Simulation summary

HSE06-D3//r²SCAN+rVV10 gives Ti(NMe2)4 adsorbed on Si(100)-(2×1), with one F on each dimer atom (coverage 0.85 per nm², reacted: split into TiC6H18N3F (with F from the surface, unbound) and C2H6N (on Si), 1 Ti-N bond opened) (remark: not checked against measurements; other products may be lower) a reactive adsorption energy from the gas (negative if exothermic) of -1.72 eV.
r²SCAN+rVV10 gives atomic H adsorbed on α-cristobalite SiO2(101) with 4.9 OCH3 per nm² (coverage 0.61 per nm², reacted: CH4 (with CH3 from the surface, unbound)) (remark: not checked against measurements; other products may be lower) a reactive adsorption energy from the gas (negative if exothermic) of -1.78 eV.